AuSb₂As (Cm) by DFT (r2SCAN) -> spectral width of the hyperbolic regime 0.00 eV, ⟨ε2^inter⟩ (800–2500 nm) 50
Na₂CrSb₂S₆ (C2/m) by DFT (r2SCAN) -> magnetic moment per atom 0.20 μB per atom